Formula; Space group; System; Theory; Remark; Result; experiment
Ga2Al2NP3; P3m1, No. 156; (11-20) facet, 9.2 Å thick film; GGA-PBEsol; -; "average nearest-neighbour interatomic distance 2.156 Å; slab thickness between the outermost nuclei 8.146 Å; min. internuclear distance 1.825 Å"; -
cubic zinc peroxide; -; -; GGA-PBEsol; -; E_f -0.83 eV/atom; formation enthalpy -300 kJ/mol
Heusler FeCo2Ge; -; Pt substitutional on Ge, 1 of 8 replaced; r²SCAN; -; "unit cell dimension a 5.712 Å; average distance from the dopant site to its 8 nearest neighbors 2.543 Å; relative change in volume per atom 0.464 %"; -
Ti3Pt; Pm-3n, No. 223; -; LDA; -; density of electronic states g(E) within roughly 0.4 eV on either side of the Fermi level 1.259 states/eV per atom; -
Fe7Ni3; -; (100) film, ~13 Å thick ({110} of the parent cubic lattice), outermost Fe replaced by Mn; r²SCAN; -; work function 4.01 eV; -
La6Sb5Se; C2/m, No. 12; Y substitutional on La (site 1 of 2), 1 of 18 replaced; BEEF-vdW; doubtful: it includes the strain energy of another functional's geometry; substitution energy E_sub 0.41 eV; -
Ta2AuAl; -; (110) film, approx. thickness 8 Å, Sn instead of the outermost Al; r²SCAN; -; work function 4.45 eV; -
NbW4; C2/m, No. 12; -; SCAN+rVV10; -; calculated band gap Eg 0.00 eV; -
WMoIrAg; Pmm2, No. 25; (010) facet, 20.2 Å thick film; HSE06; -; density of electronic states g(E) within roughly 0.2 eV on either side of the Fermi level 0.600 states/eV per atom; -
K2HgTe2; C2/m, No. 12; -; r²SCAN; -; conduction-band effective mass 0.32 m₀; -
Pb3O4 (red lead); Pbam, No. 55; (100) facet, 17.0 Å thick film; HISS; -; calculated band gap Eg 2.61 eV; Pb3O4 (P42/mbc): band gap 2.1 eV (n-type)
Hg3SeTe2; P3m1; neutral Te vacancy (site 1 of 4), 36-atom cell, from the pure elements; r²SCAN+D3(BJ)-ATM; doubtful: it includes the strain energy of another functional's geometry; defect formation enthalpy ΔHf 1.33 eV; -
Sr2AsPF2; Pm, No. 6; -; r²SCAN; -; "density of electronic states g(E) within roughly 0.4 eV on either side of the Fermi level 0.151 states/eV per atom; mixing energy relative to SrAsF and SrPF in the Cmcm structure 8.670 meV/atom"; -
Sr2CaYMg8Pt4; Cm; -; r²SCAN; -; atomic volume 23.4 Å3/atom; -
Mn4FeNi5; C2/m, No. 12; (100) facet, 11.5 Å thick film; r²SCAN; -; surface energy 2.03 J m⁻²; -
MgNi4P2; P42/mnm, No. 136; neutral antisite Ni on the Mg sublattice, 28-atom simulation cell; r²SCAN; -; "average outward displacement of the defect's nearest neighbors -0.027 Å; maximum atomic displacement in the host lattice 0.223 Å"; -